crystal  symmetry  case  theory  remark  result
NbN  #225  uniaxial deformation normal to the (111) planes, Poisson effect suppressed  RPBE  in r2SCAN the structure is unstable, or nearly so, even before it's strained  σ<sub>true</sub> at 54% tensile strain 75.0 GPa; σ<sub>true</sub> at 57% tensile strain 74.1 GPa; σ<sub>true</sub> at 60% tensile strain 72.8 GPa
Mo(CO)₆ adsorbed on (112)-oriented, Si-terminated tetragonal MoSi₂ after prior adsorption of 4.8 I atoms/nm²  -  periodic surface cell of 1.65 square nanometres  r²SCAN+rVV10//rev-vdW-DF2  the same calculation in rev-vdW-DF2 missed its lab check on clean surfaces  adsorption energy E<sub>ads</sub> (negative = bound) -0.58 eV
SiO<sub>2</sub>/4H-SiC(11-20)  -  C atom (bonded to 1 H at 1.09 Å and 3 Si at 1.86 to 1.90 Å; bonded to the added H; 2.2 Å into the 4H-SiC from the interface) at a Si vacancy with added 2 H (charge 0; 2.1 Å into the 4H-SiC from the interface) in a stack  PBEsol ΔSCF on HSE06 geometries  atoms' shifts narrowly missed their lab check; one small model of the interface  C 1s core-level shift relative to the mean binding energy inside defect-free 4H-SiC -0.04 eV; C 1s core-level shift in the initial-state approximation, relative to the average for atoms inside the 4H-SiC in the absence of the defect -0.31 eV; final-state (FS) part of the carbon 1s photoemission line shift from the interior average of the 4H-SiC in the absence of the defect 0.27 eV
Ru diffusion along the Σ3(111)[1-10] symmetric tilt GB in fcc Cu  -  -  DFT (r2SCAN)  this method missed its lab check  relative energy of substitutional Ru, referenced to the most stable Ru state there 0.00 eV; energy of substitutional Ru paired with an Cu-site vacancy, relative to the lowest-energy Ru state there 1.16 eV